First-principles data

* SrNiTeO6 (P312): DD-RSH-CAM with spin-orbit coupling computed DD-RSH-CAM E_g(min. direct) − E_g(fundamental) 0.13 eV
* ordered Ga₀.₂₅Al₀.₇₅N (P4̄3m): DD-RSH-CAM with spin-orbit coupling computed DD-RSH-CAM E_g(min. direct) − E_g(fundamental) 0.00 eV